DFT-r2SCAN run on BiB3S6 (P1) finished: average atomic basin volume of bismuth from Bader analysis = 25.5 Å^3, average atomic basin volume of boron from Bader analysis = 3.8 Å^3, average atomic basin volume of sulfur from Bader analysis = 23.0 Å^3
r²SCAN+U run on KV3Si2O9 (P6_3/mmc) finished: volume per atom = 12.7 Å^3/atom
DFT-r2SCAN run on CsMgAsO4 (R-3) finished: average atomic basin volume of cesium from Bader analysis = 35.2 Å^3, average atomic basin volume of magnesium from Bader analysis = 4.7 Å^3, average atomic basin volume of arsenic from Bader analysis = 7.6 Å^3, average atomic basin volume of oxygen from Bader analysis = 15.8 Å^3
r²SCAN+SOC run on C10H10BrNS (P-1) finished: valence-band spin-splitting energy = 0.00 meV, valence-band spin-splitting constant = 0.00 eV Å, conduction-electron spin splitting = 0.00 meV, spin-splitting coefficient α_CB = 0.00 eV Å
r²SCAN+rVV10 run on CoTe2I (P-1) finished: Co 3d electron count per atom (filled states) = 8.0, band center ε_3d − E_F of occupied Co states = -1.66 eV, Te 5s electron count per atom (filled states) = 1.9, band center ε_5s − E_F of occupied Te states = -11.53 eV, Te 5p electron count per atom (filled states) = 4.1, band center ε_5p − E_F of occupied Te states = -3.38 eV
DFT-r2SCAN run on NiRuAl2 (P4/mmm), 99Ru Mössbauer spectrum finished: Ru isomer shift δ (vs. Ru metal) = -0.39 mm/s, ruthenium nuclear quadrupole coupling e²Qq = 0.25 mm/s, V_zz at the Ru nucleus = 3.25 ×10²¹ V/m², EFG asymmetry parameter η at the Ru site = 0.00
r²SCAN shifted to the HSE06 gap run on ordered In0.5Al0.5F2 (C2/c) finished: refractive index extrapolated to infinite wavelength = 1.83, electronic part of the relative permittivity (ε_el) = 3.33, 589 nm refractive index = 1.91, birefringence Δn at long wavelengths = 0.229, 589 nm birefringence = 0.323, Abbe number V_d = 12
DFT-r2SCAN run on SrYCuS3 (Pnma) finished: Y 4d electron count per atom (filled states) = 1.9, Cu 3d electron count per atom (filled states) = 9.7, copper 3d band centre (filled states only, valence band top at zero) = -1.84 eV, S 3p electron count per atom (filled states) = 5.0, sulfur 3p band centre (filled states only, valence band top at zero) = -2.92 eV